DFT results

| Crystal | System | Method | Remark | Result |
|---|---|---|---|---|
| CH3O on the Co/Si-terminated (110) surface of CoSi2 | - | rev-vdW-DF2 | - | q_Bader(ads) -0.88 e; adsorption-induced work function change at a coverage of one adsorbate per 1.21 nm² -0.54 eV; maximum harmonic vibrational wavenumber of the adsorbate 3051 cm^-1 |
| SF6 adsorbed on chlorinated rutile TiO2(110), with 2.6 terminal Cl and 2.6 bridging Cl per nm² | coverage 0.87 per nm², intact | r2SCAN+rVV10 | - | total Bader charge summed over the adsorbate atoms, net of nuclear charge -0.03 e; ΔE_vac on adsorption -0.30 eV |
| Al(CH3)2ClI adsorbed on Al/Sc-terminated Al3Sc(111) | - | rev-vdW-DF2 | some starts fell apart, so it may be short-lived | q_Bader(ads) -0.75 e; adsorption-induced work function change at a coverage of one adsorbate per 1.16 nm² 0.03 eV; maximum harmonic vibrational wavenumber of the adsorbate 3017 cm^-1 |
| Mo(cyclo[CCHCHCHCH])Cp adsorbed on Si-terminated tetragonal MoSi2(112) | - | rev-vdW-DF2 | some starts fell apart, so it may be short-lived | q_Bader(ads) -1.45 e; adsorption-induced work function change at a coverage of one adsorbate per 1.65 nm² -0.71 eV; maximum harmonic vibrational wavenumber of the adsorbate 3154 cm^-1 |
| MoF6 adsorbed on α-cristobalite SiO2(101) with 2.4 × 10¹⁴ OSiMe3 and 2.4 × 10¹⁴ OH per cm² | coverage 0.61 per nm², intact | r2SCAN+rVV10 | one of several forms of this termination | total Bader charge summed over the adsorbate atoms, net of nuclear charge -0.08 e; ΔE_vac on adsorption 0.10 eV |
| cyclo[CCCH2CHCCCH2CH](ads) on Ir(111) | - | rev-vdW-DF2 | - | q_Bader(ads) -0.63 e; adsorption-induced work function change at a coverage of one adsorbate per 1.03 nm² -1.15 eV; maximum harmonic vibrational wavenumber of the adsorbate 2996 cm^-1 |
| O2 on C2H5/Ru(0001) at a precoverage of 2.9 C2H5/nm² | 1.02 nm² cell | rev-vdW-DF2 | an adsorbed state may be short-lived; it may split as it lands; the search may have missed a lower arrangement of the layer | q_Bader(ads) -0.87 e; ΔWF on adsorption 0.29 eV; maximum harmonic vibrational wavenumber of the adsorbate 683 cm^-1 |
| Hf(OiPr)4 adsorbed on bare Co(0001) | coverage 0.68 per nm², intact | r2SCAN+rVV10 | - | total Bader charge summed over the adsorbate atoms, net of nuclear charge -0.15 e; adsorbate-induced work-function shift, Δφ -1.34 eV; absolute Hirshfeld spin moment of the adsorbate 0.10 μ_B |
| SiH3(NEt2) adsorbed on hydroxylated α-Al2O3(0001), with 15.3 bridging OH per nm² | coverage 0.73 per nm², intact | r2SCAN+rVV10 | - | total Bader charge summed over the adsorbate atoms, net of nuclear charge 0.03 e; ΔE_vac on adsorption -0.04 eV |
| C2 adsorbed on Si-terminated tetragonal WSi2(112) | - | rev-vdW-DF2 | - | q_Bader(ads) -2.41 e; adsorption-induced work function change at a coverage of one adsorbate per 1.24 nm² 0.00 eV; maximum harmonic vibrational wavenumber of the adsorbate 1248 cm^-1 |
| adsorbed SiN(C(CH3)(NCH(CH3)2))(CH(CH3)2) on NiSi(111) (Ni/Si termination) | - | rev-vdW-DF2 | - | q_Bader(ads) -0.30 e; adsorption-induced work function change at a coverage of one adsorbate per 1.54 nm² -1.26 eV; maximum harmonic vibrational wavenumber of the adsorbate 3125 cm^-1 |
| CCHCHC on Si-terminated C54-TiSi2(111) | - | rev-vdW-DF2 | the surface itself rearranges | q_Bader(ads) -3.31 e; adsorption-induced work function change at a coverage of one adsorbate per 1.36 nm² -0.16 eV; maximum harmonic vibrational wavenumber of the adsorbate 3055 cm^-1 |